{"compound": "AuBi2", "space_group": "Pa-3", "method": "r2SCAN+rVV10", "interband ε2 (3 eV)": 15, "interband ε2 (5 eV)": 4.8}